Computed values

crystal & symmetry & case & method & remark & effective mass of electrons [mₑ] \\
\hline
Au2ZnGeS4 & I-4 & - & HSE06 & - & 0.13 \\
PbCdSSe & No. 186 & - & AM05 & - & 0.24 \\
CaN6 & No. 11 & - & SCAN+rVV10 & - & 1.21 \\
ScIn3BN5 & No. 160 & - & LDA & - & 0.12 \\
Be3CdS3Se & No. 160 & - & LDA & - & 0.38 \\
Cs2TaOCl5 & No. 107 & - & r²SCAN+D3(BJ) & - & 1.64 \\
caesium nitrite & No. 5 & - & GAM & doubtful & 4.57 \\
Pb5SnTe6 & C2/m & - & SCAN+rVV10 & doubtful & 0.13 \\
magnesite (magnesium carbonate) & No. 167 & ε_biax = -1.5% in the (0001) plane & GLLB-SC & - & 1.75 \\
Na2SnCl5F & Cm & - & SG4 & - & 0.61 \\
Fr2PIBr4 & No. 107 & - & r²SCAN+D3(BJ)-ATM & - & 0.81 \\
AsSeBr & No. 186 & - & rev-vdW-DF2 & - & 0.40 \\
Cs2ThPbS4 & No. 10 & - & MS0 & - & 0.73 \\
Hf3ZrO8 & No. 1 & - & r²SCAN+D3(BJ) & - & 1.48 \\
KAg2PTe4 & I-42m & - & r2SCAN & doubtful: the gap is so narrow that the bands may be inverted & 0.59 \\
magnesium orthogermanate & No. 74 & - & r²SCAN+D3(BJ)-ATM & - & 0.34 \\